Calculated properties

Formula  Case  Theory  Remark  Work function of the bare surface [eV]
bare Al(111) surface  ordered monolayer of the sulfonic acid C4H10O3S (R-SO3H → RSO3* + ½ H2, R = butyl), areal density 3.63 nm⁻², 1-molecule supercell  BEEF-vdW on rev-vdW-DF2 geometries  not checked against measurements  4.29